cubic IrMnSnTi (F4̄3m) was studied in TM, where its average volume per atom equals 14.8 Å^3/atom.